Simulation summary

- non-crystalline InGaZnO4 formed by cooling at 3 kelvin per picosecond, Zn atom (bonded to 5 O at 1.95 to 2.18 Å), defect-free, quenched sample 8: DFT (r2SCAN) (remark: such values missed their lab check; a learned potential made the glass) zinc-67 quadrupolar coupling C_Q 19.0 MHz, asymmetry η_Q of the quadrupole coupling tensor 0.84
- a-InZnO (In:Zn = 1:3), Zn atom (neighbours O at 1.93, 1.96, 1.96 and 2.06 Å; nearest metal Zn at 2.63 Å; 2.61 Å from the defect) at interstitial H (charge +1; as a hydroxyl; nearest metals Zn at 2.4 Å, Zn at 2.5 Å, Zn at 2.6 Å, In at 2.7 Å and Zn at 2.8 Å): HSE06 on r2SCAN geometries (remark: such values missed their lab check; a learned potential made the glass; includes a lasting rearrangement of the glass) zinc-67 quadrupolar coupling C_Q 26.1 MHz, asymmetry η_Q of the quadrupole coupling tensor 0.63
- a-GaZnO (Ga:Zn = 1:5), Zn atom (neighbours O at 1.86, 1.91 and 1.91 Å; nearest metal Zn at 2.80 Å; 2.41 Å from the defect) at an O vacancy (charge +2; the missing O was bonded to 4 Zn; nearest metals Zn at 1.9 Å, Zn at 2.4 Å, Zn at 2.7 Å, Zn at 2.8 Å and Ga at 3.1 Å): LAK on r2SCAN geometries (remark: such values missed their lab check; a learned potential made the glass; includes a lasting rearrangement of the glass) zinc-67 quadrupolar coupling C_Q 55.1 MHz, asymmetry η_Q of the quadrupole coupling tensor 0.12
- a-InZnO (In:Zn = 1:1), Zn atom (bonded to 5 O at 1.94 to 2.35 Å), defect-free, quenched sample 3: HSE06 on r2SCAN geometries (remark: such values missed their lab check; a learned potential made the glass) zinc-67 quadrupolar coupling C_Q -21.4 MHz
- a-InGaZnO (In:Ga:Zn = 1:2:1), Zn atom (bonded to 4 O; 3.69 Å from the defect) at an O vacancy (charge +2; the missing O was bonded to 2 Ga and 1 Zn; nearest metals Zn at 2.2 Å, Ga at 2.3 Å, Ga at 2.3 Å, Ga at 3.0 Å and Ga at 3.2 Å): HSE06 on r2SCAN geometries (remark: such values missed their lab check; a learned potential made the glass; the sign means little, as η is near 1) zinc-67 quadrupolar coupling C_Q 23.6 MHz
- a-InGaZnO (In:Ga:Zn = 1:3:6), Zn atom (bonded to 4 O; 2.89 Å from the defect) at interstitial H (charge -1; as a hydroxyl; nearest metals Zn at 2.3 Å, Zn at 2.4 Å, Ga at 2.4 Å, Zn at 2.7 Å and Zn at 2.9 Å): DFT (r2SCAN) (remark: such values missed their lab check; a learned potential made the glass; metals trap two of the electrons, and in HSE06 such forms are almost never as stable as charge +1) zinc-67 quadrupolar coupling C_Q 17.4 MHz, asymmetry η_Q of the quadrupole coupling tensor 0.71
- amorphous In-Ga-Zn oxide (In:Ga:Zn = 10:1:1), Zn atom (neighbours O at 1.96, 2.04, 2.07, 2.07 and 2.39 Å; nearest metal In at 2.97 Å; 2.18 Å from the defect) at interstitial H (charge +1; as a hydroxyl; nearest metals Zn at 2.2 Å, In at 2.5 Å, In at 2.6 Å, In at 2.7 Å and In at 2.9 Å): HSE06 on r2SCAN geometries (remark: such values missed their lab check; a learned potential made the glass) zinc-67 quadrupolar coupling C_Q -16.3 MHz, asymmetry η_Q of the quadrupole coupling tensor 0.22
- a-GaZnO (Ga:Zn = 1:1), Zn atom (bonded to 4 O and 1 H; to 4 O without the defect; 1.89 Å from the defect) at interstitial H (charge -1; as H on metal; nearest metals Zn at 1.7 Å, Zn at 1.9 Å, Ga at 2.4 Å, Ga at 3.2 Å and Zn at 3.3 Å): DFT (r2SCAN) (remark: such values missed their lab check; a learned potential made the glass; usually not the lowest form at this charge) zinc-67 quadrupolar coupling C_Q -16.2 MHz, asymmetry η_Q of the quadrupole coupling tensor 0.81
- amorphous In-Ga-Zn oxide (In:Ga:Zn = 1:1:4), Zn atom (bonded to 5 O; 2.49 Å from the defect) at interstitial H (charge +1; as a hydroxyl; nearest metals In at 2.5 Å, Zn at 2.5 Å, Zn at 2.5 Å, Zn at 2.7 Å and In at 2.8 Å): DFT (r2SCAN) (remark: such values missed their lab check; a learned potential made the glass; includes a lasting rearrangement of the glass) zinc-67 quadrupolar coupling C_Q 17.3 MHz, asymmetry η_Q of the quadrupole coupling tensor 0.15
- a-InGaZnO (In:Ga:Zn = 2:1:3), Zn atom (with a share of the trapped electrons; neighbours O at 1.94 and 2.10 Å; nearest metal Zn at 2.59 Å; 2.65 Å from the defect) at interstitial H (charge -1; as a hydroxyl; nearest metals Zn at 2.5 Å, Zn at 2.6 Å, In at 2.7 Å, In at 2.9 Å and Zn at 2.9 Å): HSE06 on r2SCAN geometries (remark: such values missed their lab check; a learned potential made the glass; it may ionize in a larger cell; metals trap two of the electrons, and in HSE06 such forms are almost never as stable as charge +1) zinc-67 quadrupolar coupling C_Q 32.7 MHz, asymmetry η_Q of the quadrupole coupling tensor 0.73
- a-InGaZnO (In:Ga:Zn = 4:2:3), Zn atom (bonded to 4 O at 1.90 to 2.23 Å), defect-free, quenched sample 6: HSE06 on r2SCAN geometries (remark: such values missed their lab check; a learned potential made the glass) zinc-67 quadrupolar coupling C_Q 31.5 MHz
- a-InGaZnO (In:Ga:Zn = 1:3:2), Zn atom (bonded to 4 O and 1 H; to 5 O without the defect; 2.07 Å from the defect) at an O vacancy holding one H (charge +1; as H on metal; the missing O was bonded to 1 Ga and 3 Zn; nearest metals Ga at 1.7 Å, Zn at 2.1 Å, Zn at 2.1 Å, Zn at 2.3 Å and Ga at 3.0 Å): LAK on r2SCAN geometries (remark: such values missed their lab check; a learned potential made the glass; the sign means little, as η is near 1) zinc-67 quadrupolar coupling C_Q 22.7 MHz